DFT (PBEsol) gives ordered Al2.5Ga0.5N2As (space group P31m) a lowest optical-branch frequency at the BZ center (negative for an imaginary mode) of 120.2 cm-1. SevenNet-0 (machine-learned potential) gives Zr3Mo2CrN6 (space group P3m1) (remark: not the ground state) a lowest optical-branch frequency at the BZ center (negative for an imaginary mode) of -95.71 cm-1.